Simulation summary

When the [Al(C6H6O7)(H2O)3]⁺ cation in water (octahedral, singlet, ligand bound by 1 alcohol OH and 2 carboxyl O, protonated at carboxyl O and coordinated alcohol O; ligand, in any protonation state: citrate) is calculated with B3LYP-D4/C-PCM with no outer waters, the shortest Al–O bond distance to the ligand's carboxyl O is 1.837 Å, the d_max(Al–O_carboxyl) is 1.871 Å, the bond length from Al to the ligand's alcohol OH is 1.948 Å, the shortest Al–O(aqua) bond length is 1.899 Å and the length of the longest aluminum–water bond is 1.930 Å.
We ran ωB97M-V//ωB97X-D3(BJ) on gaseous TeBr3 (name: tellurium tribromide) and found that its cation relaxation energy (E_relaxed − E_neutral geometry) is -1.31 eV and its energy change on structural relaxation of the anion after vertical electron attachment is -0.78 eV.
When a complex of scandium substituting for gallium and the gallium vacancy in wurtzite GaN (total spin moment of 3 μB in the 0 charge state and 2 μB in the -1 charge state) is calculated with DD-r²SCAN (remark: the spin is unsure; from an extrapolated curve; such barriers missed their lab check, and real ones can be far lower), the classical activation energy for electron capture at charge 0, from the CC diagram is 1.11 eV.
When a complex of boron substituting for silicon and the nitrogen vacancy in beta-N4Si3 (charge -1, spin 1/2, on the N site with 3 Si at a mean 1.73 Å, about Cs symmetry, nucleus: Si with 3 N at 1.81 to 1.83 Å, with the most spin, mean of 2 alike) is calculated with HSE (remark: this charge is never the stable one; the isotropic part lacks core polarization), the Si-29 contact hyperfine constant is -970 MHz and the ²⁹Si anisotropic hyperfine parameter b (with A∥ = a + 2b) is -29.0 MHz.